Calculated properties

Within r²SCAN, cubic AlCr4Se8 (F-43m) is found to have a saturation magnetisation μ_0M_s of 0.45 T and a Fermi-level spin polarization of 100 %.

Within r²SCAN, tetragonal Co3CrIr12 (P4/mmm) is found to have a saturation magnetisation μ_0M_s of 0.077 T and a Fermi-level spin polarization of -12 %.

Within r²SCAN, tetragonal Fe8Mn (I4/mmm) is found to have a saturation magnetisation μ_0M_s of 1.84 T and a Fermi-level spin polarization of -54 %.

Sr6Ir5O15 (R32) was studied in r²SCAN, where its saturation magnetisation μ_0M_s equals 0.033 T.